Simulation summary

G0W0@ωB97X-D3(BJ)//ωB97X-D3(BJ) run on gaseous MgCl(NHtBu), name: (tert-butylamido)chloromagnesium (remark: not checked against measurements) finished: binding energy of occupied level 2 counted down from the HOMO, degenerate levels counted once = 11.1 eV, binding energy of occupied level 3 counted down from the HOMO, degenerate levels counted once = 11.2 eV, binding energy of occupied level 4 counted down from the HOMO, degenerate levels counted once = 12.3 eV, binding energy of occupied level 5 counted down from the HOMO, degenerate levels counted once = 12.3 eV, binding energy of occupied level 6 counted down from the HOMO, degenerate levels counted once = 13.4 eV, binding energy of occupied level 7 counted down from the HOMO, degenerate levels counted once = 13.5 eV
G0W0@ωB97X-D3(BJ)//ωB97X-D3(BJ) run on gaseous GaCl(PH3), name: chloro(phosphine)gallium (remark: not checked against measurements) finished: binding energy of occupied level 2 counted down from the HOMO, degenerate levels counted once = 10.5 eV, binding energy of occupied level 3 counted down from the HOMO, degenerate levels counted once = 11.0 eV, binding energy of occupied level 4 counted down from the HOMO, degenerate levels counted once = 11.4 eV, binding energy of occupied level 5 counted down from the HOMO, degenerate levels counted once = 13.9 eV, binding energy of occupied level 6 counted down from the HOMO, degenerate levels counted once = 14.1 eV, binding energy of occupied level 7 counted down from the HOMO, degenerate levels counted once = 14.2 eV
G0W0@ωB97X-D3(BJ)//ωB97X-D3(BJ) run on gaseous GaH2(OtBu), name: (tert-butoxo)dihydridogallium (remark: not checked against measurements) finished: binding energy of occupied level 2 counted down from the HOMO, degenerate levels counted once = 11.5 eV, binding energy of occupied level 3 counted down from the HOMO, degenerate levels counted once = 12.5 eV, binding energy of occupied level 4 counted down from the HOMO, degenerate levels counted once = 12.8 eV, binding energy of occupied level 5 counted down from the HOMO, degenerate levels counted once = 13.2 eV, binding energy of occupied level 6 counted down from the HOMO, degenerate levels counted once = 14.0 eV, binding energy of occupied level 7 counted down from the HOMO, degenerate levels counted once = 14.7 eV
G0W0@ωB97X-D3(BJ)//ωB97X-D3(BJ) run on gaseous AlH3(NEtMe2), name: (ethyldimethylamine)trihydridoaluminium (DMEAA) (remark: not checked against measurements) finished: binding energy of occupied level 2 counted down from the HOMO, degenerate levels counted once = 11.1 eV, binding energy of occupied level 3 counted down from the HOMO, degenerate levels counted once = 13.2 eV, binding energy of occupied level 4 counted down from the HOMO, degenerate levels counted once = 13.3 eV, binding energy of occupied level 5 counted down from the HOMO, degenerate levels counted once = 13.4 eV, binding energy of occupied level 6 counted down from the HOMO, degenerate levels counted once = 13.7 eV, binding energy of occupied level 7 counted down from the HOMO, degenerate levels counted once = 14.1 eV